Calculated properties

Within harmonic transition-state theory on RPBE//rev-vdW-DF2, the reaction cyclo[C(CH2CH3)(SiCl2)CHCHCHCH]* → cyclo[C(CH2CH3)(SiCl)CHCHCHCH]* + Cl* on Ru/Si-terminated CsCl-type RuSi(110) is found to have a log10 k_fwd (s⁻¹) at 200 °C of 5.8, a log10 k_fwd (s⁻¹) at 300 °C of 7.0, a log10 k_fwd (s⁻¹) at 400 °C of 7.9 and a lg(k_rev/s⁻¹) at 300 °C, site-normalised, unit coverages of 8.6.